Simulation summary

optB86b-vdW on r2SCAN geometries gives W impurity in cubic ruthenium monosilicide (RuSi) (Pm-3m, no. 221) (rich limits set by the pure elements or spontaneous vacancies, ignoring other compounds) (remark: the same calculation in r2SCAN missed its lab check; may not be converged with the cell's size; this route is in doubt) a Q (V_Ru mechanism, equilibrium, Ru-rich, from the most stable site) of 4.91 eV, an equilibrium activation energy Q for diffusion via Si vacancies in the Ru-rich limit, measured from its lowest-energy site of 4.39 eV, an equilibrium activation energy Q for diffusion via Ru vacancies in the Si-rich limit, measured from its lowest-energy site of 4.31 eV and a Q (V_Si mechanism, equilibrium, Si-rich, from the most stable site) of 6.19 eV.
RPBE on r2SCAN geometries predicts that Os impurity in cubic RuTi (Pm-3m, no. 221) (rich limits set by the pure elements or spontaneous vacancies, ignoring other compounds) (remark: the same calculation in r2SCAN missed its lab check) has a Q (V_Ru mechanism, equilibrium, Ru-rich, from the most stable site) of 7.25 eV and an equilibrium activation energy Q for diffusion via Ru vacancies in the Ti-rich limit, measured from its lowest-energy site of 5.77 eV.